Simulation summary

1. Cd2HgZn3Te6 in P3m1: DFT-PBEsol softest optical mode frequency at q = 0 (negative if unstable) 18.25 cm-1
2. rhombohedral Ga7P5Sb2 in R3m: PET-MAD-S 1.6 (machine-learned potential) (remark: without LO-TO splitting) top zone-centre optical mode 380 cm-1